First-principles data

Task: estimate the r2SCAN+D3(BJ) result for C6H6N2O2Te [P-1] (at 1 GPa).
Answer: direction-averaged hole mass mh (harmonic mean) 1.872 m0